Computed values

monoclinic HfO2, Nb–In defect pair (Nb_Hf–In_Hf), charge -1, spin 1/2, about C1 symmetry, nucleus: Nb with 7 O at 1.94 to 2.27 Å, part of the defect and with the most spin by r2SCAN on HSE06 geometries (remark: transition-metal guests' couplings missed their lab check; much of the isotropic part may be the PAW potential's error; the PAW potential put a test molecule's isotropic part far off; the orbital term is left out, and may be large; in a test radical the isotropic part was over 25% off the all-electron value) -> ⁹³Nb isotropic hyperfine coupling constant -270 MHz